Simulation summary

We ran PBE on SnZrMg4Si2N8 in P1 (remark: doubtful: it includes the strain energy of another functional's geometry) and found that its heat of formation is -0.93 eV per atom.
When HfReSe4 in P2/m is calculated with LDA (remark: doubtful: it includes the strain energy of another functional's geometry), the heat of formation is -0.66 eV per atom.